Calculated properties

crystal, symmetry, case, functional, result
dimagnesium tricarbide (Mg2C3), C2/m, negative charge carriers (e⁻), HSE06+SOC, maximum power factor per unit relaxation time (PF/τ) at 300 K 11 ×10¹⁰ W/(m K² s); maximum power factor per unit relaxation time (PF/τ) at 600 K 30 ×10¹⁰ W/(m K² s); maximum power factor per unit relaxation time (PF/τ) at 900 K 56 ×10¹⁰ W/(m K² s)
PdPtF6, R-3, at 600 K, r2SCAN, Λ_median of heat-carrying phonons 14 nm; median velocity of the phonons responsible for heat conduction 2.7 km/s; thermal-conductivity-weighted median phonon lifetime 5.0 ps
Ba4Cu3SnO9, Pm-3n, -, r2SCAN, Ba-projected mean phonon frequency 113 cm-1; Cu-projected mean phonon frequency 211 cm-1; Sn-projected mean phonon frequency 212 cm-1; O-projected mean phonon frequency 348 cm-1
Ba4InNbO8, Cmmm, at 300 kelvin, r2SCAN, κL along a in a single 100 nm grain 2.4 W m⁻¹ K⁻¹; phonon thermal conductivity in the b direction inside one 100 nm grain 1.9 W m⁻¹ K⁻¹; intragrain lattice thermal conductivity along c for a grain size of 100 nm 2.3 W m⁻¹ K⁻¹